rev-vdW-DF2 run on decomposition of adsorbed SiHOC(CH₃)(CHC(CH₃)(O)) to adsorbed acetylacetonate and adsorbed SiH on the silicon-terminated (011) surface of PtSi (indexed with b < a < c), acac: acetylacetonate (remark: a much lower path may exist) finished: dTS(O-Si), breaking bond = 2.40 Å, TS imaginary mode frequency with a frozen slab (absolute value) = 78 1/cm, net adsorbate charge at the transition state from Bader analysis = -0.37 e, zero-point energy correction to the forward activation energy = -0.10 eV